First-principles data

When the reaction RhCl(PF3)2* → RhCl(PF3)* + PF3* on Rh(211) precovered with 7.9 NH per nm² (1.78 nm² cell) is calculated with rev-vdW-DF2 (remark: the saddle has no imaginary mode on a rigid slab), the Rh-P bond length in the transition state (breaking bond) is 2.57 Å, the q_Bader(ads) at the TS is -0.66 e and the ZPE(TS) − ZPE(reactant state) is -0.01 eV.
When He diffusing interstitially in Mo₃Si (trimolybdenum silicide) in Pm-3n, No. 223 is calculated with r²SCAN+rVV10 on rescaled r²SCAN geometries (remark: not checked against measurements), the classical energy barrier to three-dimensional migration (no ZPE) is 0.27 eV and the 3D diffusion barrier with r2SCAN zero-point correction is 0.25 eV.
When CoSn in P6/mmm (CoSn-type structure) is calculated with PBEsol, the length of lattice vector a is 5.222 Å and the lattice parameter c is 4.167 Å. Experimentally, it has a = 5.279, c = 4.259 Å (B35 (PtTl type), X-ray diffraction).
We ran LAK on r²SCAN+rVV10 geometries on Sb-substituted 2H-WSe₂ (P63/mmc, 6.25% of the Se sublattice, 2.0×10²¹ dopants/cm³) (periodically doped bulk layered solid, neutral dopants, cell held at the pristine r2SCAN+rVV10 size and shape, no spin-orbit interaction) (remark: the same calculation in HSE06 missed its lab check) and found that its Drude effective mass for an equal density of holes in the rigid bands of the undoped host is 0.881 m0 and its unscreened intraband plasma energy ħω_p of the dopant-free host with the Fermi level rigidly shifted to the same hole density is 1.78 eV.
We ran B3LYP-D4/C-PCM with no outer waters on [As(H₂SiO₄)(OH)₂]- in aqueous media (trigonal pyramidal, singlet, ligand bound by 1 O, protonated at O ×2; ligand, in any protonation state: silicate) and found that its d(O–H) of the most positively charged hydrogen is 0.968 Å, its zero-point energy is 164.5 kJ/mol and its ligancy of As is 3.
When the decomposition of WF₆* to WF₅* + F* over silicon-terminated tetragonal WSi₂(112) with preadsorbed chlorine (6.4 atoms/nm²) (cell cross-section 1.24 nm^2) is calculated with optB88-vdW//rev-vdW-DF2 (remark: the same calculation in rev-vdW-DF2 missed its lab check on clean surfaces' barriers; the layer has a lower arrangement that the search missed; the surface itself rearranges; may include a further rebuilding of the surface), the transition-state level on the energy profile, with the gas-phase reactant as zero is 0.12 eV.
When an O atom (bonded to 1 Ga and 3 Zn; 3.44 Å from the defect) at interstitial H (charge -1; as a hydroxyl; nearest metals Zn at 2.2 Å, Zn at 2.4 Å, Zn at 2.4 Å, Zn at 2.5 Å and Zn at 2.6 Å) in a-Ga-Zn-O (cation ratio Ga:Zn = 1:2) is calculated with r2SCAN (remark: not checked against measurements; a learned potential made the glass; metals trap two of the electrons, and in HSE06 such forms are almost never as stable as charge +1; includes a lasting rearrangement of the glass; without the cell's charged background, about 0.2 eV higher per unit of positive charge; with the core hole its sign may differ), the initial-state ΔBE(O 1s) vs. the O mean in the defect-free film is 0.02 eV and the initial-state chemical shift of the O 1s XPS binding energy from the same atom's defect-free value is -0.16 eV.
When a Ru atom (in O3Ru; bonded to 3 O, and to Ge of the surface) of reacted RuO4 (split into O2Ru (on Ge and Si), O (on Si) and O (on Ge and Si)) on Si0.5Ge0.5(100), with OH on each dimer's Si and H on its Ge, on alternate sides of the row (coverage 0.82 per nm²) is calculated with r²SCAN ΔSCF on r²SCAN+rVV10 geometries (remark: its lab check passed, but had no case like this; one random arrangement of the alloy; its calibration, in a metal, may not carry over; other products may be lower; less sure, as electrons probably drifted into a level that the hole pulls down; less sure for a transition metal in a compound), the Ru 3d5/2 BE (vs. E_vac of the adsorbate-free surface, one-point calibration to experiment) is 285.84 eV.
When the gas-phase ligand-exchange TS for GeH₄ + Al(C₂H₅)₃ → GeH₃CH₂CH₃ + AlH(C₂H₅)₂ (on the S = 0 spin surface) is calculated with ωB97X-D3(BJ), the r_Ge–H (breaking bond) is 1.82 Å, the bond order (Mayer) of the Ge–H bond undergoing cleavage is 0.36, the r_Al–C (breaking bond) is 2.13 Å, the bond order (Mayer) of the Al–C bond undergoing cleavage is 0.60, the Ge-C distance (forming bond) is 2.34 Å and the Mayer bond order of the forming Ge-C bond is 0.46.
When H at an interstitial site neighboring a N-on-B antisite in h-boron nitride (at the measured lattice, charge +1, atom: N with 1 H at 1.05 Å and 3 N at 1.47 Å, part of the defect) is calculated with HSE06 ΔSCF on r²SCAN geometries (remark: such values missed their lab check), the ΔEB(N 1s) relative to the perfect crystal is 7.73 eV.
We ran r²SCAN ΔSCF on a Si-on-Al substitution neighboring a C-on-As substitution in AlAs (aluminum arsenide) (charge 0, atom: Si with 1 C at 1.90 Å and 3 As at 2.45 Å, part of the defect) (remark: such values missed their lab check; one k-point can split like atoms by about 0.3 eV; the frozen core may make Si's shifts 10 to 20% too large) and found that its Si 2p core-level binding energy shift relative to substitutional Si on the Al site in charge state +1 is -0.26 eV, its initial-state Si 2p binding-energy shift with respect to the Si_Al defect with charge +1 is -0.35 eV and its core-hole screening contribution to the Si 2p binding-energy shift with respect to substitutional Si_Al with charge +1 is 0.09 eV.
When a surface Pt atom (bonded to 9 Pt, and to C of the adsorbate; 0.1 Å above the adsorbate-free surface's top heavy atom; one of 2 alike) beside the adsorbed product of the step Ni(CO)4 → Ni(CO)3* + CO* on clean Pt(111) (adsorbed at a surface density of 0.94 × 10¹⁴ per cm²) is calculated with PBEsol ΔSCF on r²SCAN+rVV10 geometries (remark: its lab check passed, but had no case like this; the program warned about the relaxation's electronic state; the product may have lower forms), the Pt 4f7/2 BE (vs. EF, one-point calibration to experiment) is 71.17 eV and the ΔBE(Pt 4f7/2) vs. the substrate peak is 0.10 eV.
When the reaction Nb-O + HF → Nb-F + H-O of one molecule with one Nb-O bond in Nb₂O₅ glass (Nb–O site (1.88 Å, chosen for a low product energy), molecule absent: attacked Nb bonded to 5 O, leaving O to 2 Nb, angle 99° relative to the bond) is calculated with r²SCAN+rVV10 (remark: a learned potential made the glass), the Bader charge on the attacked Nb atom is 2.70 e and the q_Bader(leaving O) is -1.07 e.
We ran HISS + transition-state theory with a kT/h prefactor on a normal Ga-O bond in the near-interface region of Al₂O₃ on In₀.₅Ga₀.₅As(110) (0.0 Å into the amorphous Al2O3 from interface 1, the upper (110) face of In0.5Ga0.5As against Al2O3, total charge 0, reaction: Ga-O + H2 → Ga-H + H-O) (remark: one path at one site in one model; not checked against measurements) and found that its log10 of the ZPE-corrected forward rate constant in s⁻¹ at 125 °C is 4.9, its log10 of the ZPE-corrected forward rate constant in s⁻¹ at 400 °C is 8.4, its log10 of the reverse-reaction rate per second with zero-point vibrational energy correction, 125 °C is 9.1 and its log10 of the reverse-reaction rate per second with zero-point vibrational energy correction, 400 °C is 10.9.
When the reaction CH3CH2OH* → CH3CHOH* + H* on Ru(0001) precovered with 9.8 O per nm² (1.02 nm² cell) is calculated with optB88-vdW//rev-vdW-DF2 (remark: not checked against measurements), the reaction energy with each species adsorbed separately is 0.90 eV.
We ran r²SCAN+rVV10 on the reaction I* + H* → HI(g) (recombinative desorption) at the two atoms of one dimer (Si-I and Si-H) on otherwise Cl-terminated Si(001)-(2×1) (slab area 2.36 nm² per cell) (remark: the saddle may be that of another motion) and found that its saddle-point distance R(I···H) of the bond formed in the reaction is 1.62 Å, its TS bond length of the scissile Si-H bond is 3.50 Å and its TS bond length of the scissile Si-I bond is 2.80 Å.